[r2SCAN] copper containing dissolved chlorine at 600 kelvin: free energy of solute segregation to grain boundaries = -1.08 eV, segregation energy at the most favorable site = -1.34 eV, misfit volume ΔV = 8.57 Å³
[r2SCAN] Sn in Cu at 550 K: free energy of solute segregation to grain boundaries = -0.613 eV, segregation energy at the most favorable site = -1.01 eV, misfit volume ΔV = 10.6 Å³
[r2SCAN] copper containing dissolved strontium at 650 kelvin: free energy of solute segregation to grain boundaries = -1.95 eV, segregation energy at the most favorable site = -2.33 eV, misfit volume ΔV = 20.6 Å³
[r2SCAN] K in Al at 850 K: free energy of solute segregation to grain boundaries = -1.72 eV, segregation energy at the most favorable site = -2.53 eV, misfit volume ΔV = 22.2 Å³
[r2SCAN] Sc in Cu at 600 K: free energy of solute segregation to grain boundaries = -0.830 eV, segregation energy at the most favorable site = -0.983 eV, misfit volume ΔV = 9.34 Å³
[r2SCAN] copper containing dissolved potassium at 500 kelvin: free energy of solute segregation to grain boundaries = -1.82 eV, segregation energy at the most favorable site = -1.99 eV, misfit volume ΔV = 16.7 Å³
[r2SCAN] copper containing dissolved sulfur at 550 kelvin: free energy of solute segregation to grain boundaries = -0.974 eV, segregation energy at the most favorable site = -1.27 eV, misfit volume ΔV = 3.91 Å³
[r2SCAN] copper containing dissolved indium at 550 kelvin: free energy of solute segregation to grain boundaries = -0.578 eV, segregation energy at the most favorable site = -0.925 eV, misfit volume ΔV = 9.81 Å³